[r2SCAN+rVV10] bare Mo(110), band of the symmetric Mo-Cl stretch of Cl bonded to three Mo (mixed with the symmetric W-Cl stretch of Cl bonded to Mo and W; one mode per cell) at the reacting site before the step WCl4* → WCl3* + Cl* (earlier: WCl5 dissociates at its bond to Cl), 1.1 nm² cell (remark: not checked against measurements): per-cell infrared absorption intensity for light polarized normal to the surface = 3.2 km/mol
[HSE06 hybrid DFT] yttrium on the hafnium site near the interface of a-HfO2 on a-SiO2, 0.1 Å from interface 2 in a-HfO2, coordinated by 7 O (remark: one site in one model): net spin polarization N↑ − N↓ in charge state -1 = 0.00 Bohr magnetons, d_min of the Y atom (bond to O, q = -1) = 2.171 Å, intrinsic atomic orbital (IAO) partial charge of Y in charge state -1 = 1.33 e
[PBE0-D3(BJ)//ωB97X-D3(BJ)] the gas-phase dissociative electron attachment e⁻ + WCl5(NiPr2) → WCl5⁻ + NiPr2 (remark: not checked against measurements): 0 K thermochemical threshold energy = -1.47 eV
[HSE06 on r2SCAN geometries] amorphous InGaZnO_x (In/Ga/Zn molar ratio 1/4/1), In atom (bonded to 6 O; 3.10 Å from the defect) at interstitial H (charge -1; as a hydroxyl; nearest metals Ga at 2.3 Å, Ga at 2.5 Å, Ga at 2.5 Å, Ga at 2.6 Å and Ga at 2.7 Å) (remark: such values missed their lab check, which had only other elements; a learned potential made the glass; it may ionize in a larger cell; metals trap two of the electrons, and in HSE06 such forms are almost never as stable as charge +1): C_Q(¹¹⁵In) = -90 MHz
[r2SCAN meta-GGA] AlV2C (No. 194), beryllium-for-aluminum substitution: local magnetic moment on Be = 0 Bohr magnetons, relaxation volume ΔV_rel = -3.8 Å³, nearest Be–V separation = 2.70 Å, nearest Be–Al separation = 2.83 Å
[r2SCAN+rVV10] layered hexagonal Al0.75Sc0.25N alloyed with Zn and Ti (8.33% and 8.33% of the cation sublattice, respectively), flat layers imposed, zero pressure, one Al28Sc12Ti4Zn4N48 SQS: average effective coordination number of Al = 4.5, average bond length lav of Al = 1.965 Å, average effective coordination number of Ti = 4.6, average bond length lav of Ti = 1.980 Å, average effective coordination number of Sc = 4.9, average bond length lav of Sc = 2.111 Å
[harmonic transition-state theory on RPBE//rev-vdW-DF2] reaction Co(tmeda)Cl2* + Si(CH3)3* → Co(tmeda)Cl* + SiCl(CH3)3* on Co(0001), tmeda: tetramethylethylenediamine (remark: a pose with a barely broken bond is lower; the barrier may be far too high, as the path may not begin at the reactant's lowest pose; the path may not begin at the reactant's pose; only an estimate, as no saddle converged): base-10 logarithm of the per-site reverse rate constant in s⁻¹ at 300 °C and unit coverages = -0.9
[G0W0@ωB97X-D3(BJ)//ωB97X-D3(BJ)] gaseous Sn(dmae)2, name: bis(2-dimethylaminoethoxo)tin: BE of occupied level 1 (levels counted from the highest, degeneracies grouped) = 7.4 eV
[HSE06 hybrid DFT] an O vacancy with added 2 H near the interface of Al2O3 on GaN(0001), 0.8 Å into the amorphous Al2O3 from interface 1, the Ga face, (0001), of GaN against Al2O3 (remark: one site in one model; a lower structure may be missing; includes a wider rearrangement of the stack; not checked against measurements): binding energy (positive if bound) relative to 2 separate atoms of interstitial H 5.1 Å into the amorphous Al2O3 (Fermi level at mid-gap of GaN) = -1.79 eV
[r2SCAN molecular dynamics] Si(111) carrying a monolayer of CH3, one on every top Si, one impact of a neutral 50 eV Ar atom, normal incidence, aimed 0.1 Å from the highest Si atom, on a line passing 0.96 Å from H 2.3 Å above the top and 0.99 Å from H 2.3 Å above the top, slab at 0 K, depth measured below the host's highest atom, negative above it (remark: one trajectory, not a mean): instantaneous depth of the bombarding particle 0.8 fs into the trajectory = -5.32 Å, instantaneous depth of the bombarding particle 5 fs into the trajectory = -4.67 Å, instantaneous depth of the bombarding particle 9.2 fs into the trajectory = -4.02 Å, instantaneous depth of the bombarding particle 13.7 fs into the trajectory = -3.38 Å, instantaneous depth of the bombarding particle 14.7 fs into the trajectory = -3.26 Å, instantaneous depth of the bombarding particle 19.7 fs into the trajectory = -2.71 Å
[r2SCAN+rVV10//rev-vdW-DF2] the reaction SiI2OCH3* → SiIOCH3* + I* on Si-terminated ZrSi2(021) (axes c < a < b) (remark: the same calculation in rev-vdW-DF2 missed its lab check): activation energy (Ea) relative to the adsorbed reactant state = 0.21 eV
[LAK on r2SCAN geometries] amorphous Ga-Zn-O with Ga:Zn = 2:1, Ga atom (bonded to 4 O; 3.22 Å from the defect) at interstitial H (charge +1; as a hydroxyl; nearest metals Ga at 2.4 Å, Ga at 2.6 Å, Zn at 2.6 Å, Ga at 2.6 Å and Zn at 3.2 Å) (remark: such values missed their lab check; a learned potential made the glass): nuclear quadrupole coupling constant C_Q of ⁷¹Ga = -12.9 MHz
[r2SCAN meta-GGA] amorphous In-Ga-O with In:Ga = 1:1, O atom (neighbours Ga at 1.84 Å (which has 4 O), Ga at 2.08 Å (5 O), Ga at 2.18 Å (5 O), In at 2.23 Å (6 O)), pristine, quenched model 8 (remark: not checked against measurements; a learned potential made the glass): initial-state oxygen 1s core-electron binding energy minus its mean value in the film without defects = -0.18 eV
[r2SCAN ΔSCF on r2SCAN+rVV10 geometries] Si0.5Ge0.5(100), with OH on each dimer's Si and H on its Ge, on alternate sides of the row, Al atom (in C5H13AlO; bonded to 2 C and O, and to O of the surface) of reacted AlMe2(OiPr) (turned into C5H14AlO2 (with OH from the slab, on Si)), coverage 0.82 per nm² (remark: its lab check passed, but had no case like this; one random arrangement of the alloy; its calibration, in a metal, may not carry over; other products may be lower): EB(Al 2p3/2) (adsorbate-free surface E_vac = 0, calibrated to one experimental line) = 77.65 eV
[r2SCAN+rVV10] wurtzite GaN alloyed with Zn and Zr at 8.33% and 8.33% of the cation sites, respectively, film orientation (0001), +2% biaxial strain, Ga40Zn4Zr4N48 simulation cell, one quasi-random structure: average effective coordination number of N = 3.9, average bond length lav of N = 1.982 Å
[PBEsol ΔSCF on r2SCAN+rVV10 geometries] α-cristobalite SiO2(101) with 4.9 single silanols per nm², C atom (in a molecule with no bond to the surface; bonded to O and 2 C; one of 2 alike) of intact adsorbed hexafluoroacetylacetone (enol), coverage 0.61 per nm² (remark: not checked against measurements; less sure, as electrons probably drifted into a level that the hole pulls down): core-level C 1s binding-energy shift (relative to C bonded to O and 2 C in gaseous Hhfac, a mean over 2 such atoms) = -0.20 eV
[LAK with a full core hole on r2SCAN geometries] amorphous In-Ga-Zn oxide (In:Ga:Zn = 1:1:4), O atom (neighbours Ga at 1.81 Å (which has 4 O), Zn at 1.86 Å (4 O), Zn at 1.93 Å (4 O)), defect-free, quenched sample 6, 1 eV broadening, energy scale calibrated to ZnO's measured peak (remark: such values missed their lab check; a learned potential made the glass): O K-edge absorption onset at a cross section of 0.25 Mb = 532.35 eV, center of gravity of the O K-edge absorption from 528 to 548 eV = 538.73 eV, energy position of peak 1 of 4 in the O K-edge X-ray absorption near-edge structure = 534.1 eV, O K-edge absorption peak energy (2nd of 4 peaks) = 536.7 eV, photon energy at the 3rd of 4 O K-edge absorption maxima = 541.0 eV, O K-edge XAS peak position (4th of 4 peaks) = 542.7 eV
[DFT (PBEsol)] Ni (No. 225), unsupported (110) film with a thickness of 1.84 nm, made, number of atomic layers N = 15 (remark: not checked against measurements): energy per atom relative to the bulk crystal at 0 K = 0.190 eV per atom, excess energy normalized by the nominal surface area at 0 K = 2.70 J/m2
[r2SCAN meta-GGA] amorphous TiSi2O6 with one added Mo atom, net charge 0, mean of per-cell minimum-energy sites (remark: not checked against measurements; a learned potential made the glass; charge or spin leaves the guest in some cells; an electronic state is unsure): solution energy referenced to bulk Mo = 2.65 eV, solution energy relative to a free molybdenum atom = -2.97 eV
[HISS] regular Si-Ge bond near the interface of SiO2 on Ge(001), 0.2 Å into the amorphous SiO2 from interface 2, total charge 0, reaction: Si-Ge + HF → Si-F + H-Ge (remark: one path at one site in one model; an end point may not be fully relaxed; the path dips below its start; not checked against measurements): EIS relative to neutral site + HF(g) = -0.11 eV
[PBEsol on r2SCAN+rVV10 geometries] shorted metal-ferroelectric-metal structure of Pca2_1 HfO2(111) with Ru(0001) as top and bottom electrodes, 6 cation planes thick, hcp Ru strained to fit the film, abrupt single-domain model, polarization counted from cubic fluorite, with 1/2 O added and 1/2 H added for each outermost cation at its top interface (remark: not checked against measurements): polarisation-induced change in mean electron barrier Δφn (both interfaces, up state minus down state) = -0.16 eV, net energy change on reversing the polarization from down to up = -0.24 J/m2
[HSE06+D3(BJ)] an O vacancy with added F near the interface of amorphous Al2O3 on monolayer MoS2, 1.5 Å into the amorphous Al2O3 from interface 1 (remark: one site in one model; not checked against measurements): detachment energy of fluorine as a free atom, with the charge state staying at +1 = 7.51 eV
[r2SCAN+rVV10 on r2SCAN geometries] an extra Y atom in organosilicate glass (SiCOH) with one methyl group to three Si, mean over cells' lowest sites (remark: not checked against measurements; the glass is a bond-switching model): (+/2+) defect level above the top of the valence band = 1.81 eV, (0/+) defect level above the top of the valence band = 4.59 eV
[harmonic transition-state theory on r2SCAN+rVV10//rev-vdW-DF2] the reaction cyclo[C(CH2CH)CHCHCHCH]* + O* → cyclo[C(CH2C)CHCHCHCH]* + OH* on Ir(100) (remark: the same calculation in rev-vdW-DF2 missed its lab check on barriers; a lower minimum lies just before the saddle): log10(kf/s⁻¹) at 200 °C, per site at unit coverages = 8.9, log10(kf/s⁻¹) at 300 °C, per site at unit coverages = 9.6, log10(kf/s⁻¹) at 400 °C, per site at unit coverages = 10.1
[r2SCAN meta-GGA] amorphous Ga-Zn-O with Ga:Zn = 1:1, Zn atom (bonded to 5 O; 3.78 Å from the defect) at an O vacancy holding two H (charge +2; as one H on metal and a hydroxyl; the missing O was bonded to 2 Ga and 1 Zn; nearest metals Ga at 1.8 Å, Zn at 2.2 Å, Ga at 2.9 Å, Zn at 3.1 Å and Ga at 3.2 Å) (remark: such values missed their lab check; a learned potential made the glass): ⁶⁷Zn NMR quadrupolar coupling parameter C_Q = 18.6 MHz, quadrupolar asymmetry parameter ηQ = 0.58
[optB88-vdW//rev-vdW-DF2] SiH3CH3* → SiH2CH3* + H* on Co/Si-terminated CoSi(100) with 3.2 Me-amd per nm², 1.56 nm² cell, Me-amd: N,N'-dimethylacetamidinate (remark: the same calculation in rev-vdW-DF2 missed its lab check on clean surfaces' barriers; the layer has a lower arrangement that the search missed): ETS − E(gas-phase reactant) = 0.20 eV
[HSE06 hybrid DFT] a-In2O3:O_i, at a site where it relaxes in charge state 0 to a peroxide ion, with O–In bonds of 2.17, 2.46 and 2.46 Å on one O and 2.12 and 2.22 Å on the other (remark: a learned potential made the glass; not checked against measurements, and a related check on crystals missed; a single hole may be bound too weakly; one site in one model; may include the glass's own relaxation): (2-/-) defect level below the bottom of the conduction band = 0.99 eV, (2-/-) defect level above the top of the valence band = 1.04 eV
[r2SCAN meta-GGA] ZrHfO4 (No. 7), tantalum-for-hafnium substitution paired with an aluminum-for-hafnium substitution, ordered phase of the alloy, minimum-energy defect configuration at each q (remark: not checked against measurements): lowest principal elastic dipole moment at charge 0 (positive sign: defect expands the lattice) = -13.0 eV, P2 (q = 0), elastic dipole tensor eigenvalue with P1 ≤ P2 ≤ P3 (positive for expansion) = -10.9 eV, largest principal value of the elastic dipole tensor in charge state 0 (positive for lattice expansion) = -0.6 eV
[rev-vdW-DF2 with HSE06 band edges] BiSbTe3 (No. 10), indium-for-bismuth substitution, ordered compound, μi set to the pure elements (remark: an unsure finite-size correction; not checked against measurements): defect formation enthalpy with the Fermi energy at midgap = -0.02 eV, most stable charge state with the Fermi level at midgap = 0.00 e
[PBEsol + defect scattering theory] Al8Mo3 (C2/m), interstitial N next to a vacancy of Al, vacancy on the 4i Al site whose nearest neighbor is Al at 2.65 Å, cell with β = 101° (remark: not checked against measurements; only the initial slope, as a whole at.% may add far less): Tr(Δρ0)/(3c) (c → 0) = 1630 μΩ cm per at.%
[rev-vdW-DF2] uncoated RuAl(110) substrate, ordered monolayer of the amine C8H19N (R-NH2 → RNH2*, R = octyl), packing density 3.99 molecules/nm², 1 per supercell (remark: r2SCAN+rVV10's magnetism here may be an artefact): n(gauche) for the tail bonds = 0 per cell, mean count of surface attachment bonds = 1 per molecule, d(N_mol–Ru_surf) = 2.24 Å
[HSE06 hybrid DFT] 2H-AlN, nitrogen monovacancy paired with a gallium-for-aluminum substitution, charge +2, spin 1/2, about Cs symmetry, nucleus: Al with 4 N at 1.88 to 1.89 Å, 3.13 Å from the atom with the most spin (remark: the isotropic part lacks core polarization): smallest-magnitude principal value of the ²⁷Al hyperfine tensor = 10.4 MHz, aluminum-27 A-tensor principal value ranked second by magnitude = 10.4 MHz, ²⁷Al principal hyperfine constant Aii (largest in magnitude) = 11.6 MHz